Computed values

compound & space group & theory & result \\
\hline
ordered LiHgP$_{0.5}$Sb$_{0.5}$ & R3m, #160 & DFT-LDA & average DOS within approximately ±0.2 eV of the Fermi level 0.092 states/eV per atom \\
Sr$_{2}$Bi$_{3}$ & Immm, #71 & PET-OMat-S (machine-learned potential) & bulk modulus K 34 GPa \\
ordered Cs$_{0.5}$Na$_{0.5}$C & Pmmn, #59 & rMS-RPBEl & average volume per atom 26 Å³ per atom \\
Cu2ZnGeTeSe3 & P1 & SevenNet-l3i5 (machine-learned potential) & transverse elastic wave velocity in the polycrystal 1.902 km/s; elastic Debye temperature θ$_{D}$ 221.1 K \\
ordered GaAs$_{0.8}$Sb$_{0.2}$ & Imm2, #44 & DFT (PBEsol) & lowest Γ-point phonon frequency excluding acoustic modes (imaginary reported as negative) 52.20 cm^-1; average κ$_{L}$ at 300 K 19.43 W/(m K); isotropic average of the lattice thermal conductivity tensor at 300 K in the absence of isotopic disorder 19.72 W/(m K) \\
Mo$_{2}$Si & P$\bar{3}$m1, #164 & r2SCAN meta-GGA & average volume per atom 15 Å³ per atom \\
ordered ZnGe$_{0.5}$Si$_{0.5}$P$_{2}$ & I$\bar{4}$, #82 & DFT (PBEsol) & formation energy per atom -0.3 eV/atom \\
AlIr$_{2}$Sn$_{2}$ & P$\bar{3}$m1, #164 & r²SCAN+SOC & average volume per atom 18 Å³ per atom \\